Simulation summary

hexagonal Ag2O by r2SCAN => unit-cell edge length a 3.178 angstrom, c 4.883 angstrom, ρ 9.011 g/cm^3, ⟨d_NN⟩ 2.314 angstrom, shortest interatomic contact 2.314 angstrom [measured: a = 3.072, c = 4.941 Å (CdI2 type (C6), high-pressure phase); Ag2O (Pn-3m): density 7.1 g/cm³ (293 to 298 K)]
Co2 Hf1 Si2 in I4/mmm, substitutional Fe on the Co site (FeCo), 10% Fe by PBEsol => unit-cell edge length a 3.700 angstrom, c 9.484 angstrom, average nearest-neighbor distance at the 4-coordinate dopant site 2.207 angstrom, ΔV/V (per-atom volumes) 0.205 %
Au5 La2 Pd5 in P-3m1, substitutional Y on the La site (YLa), 1 in 6 by PBE => unit-cell edge length a 5.486 angstrom, c 9.221 angstrom, average nearest-neighbor distance at the 19-coordinate dopant site 3.473 angstrom, ΔV/V (per-atom volumes) -0.780 %
Ga2TeSe, sheet by PBE => unit-cell edge length a 3.981 angstrom, height difference Δz between the highest and lowest atoms 4.902 angstrom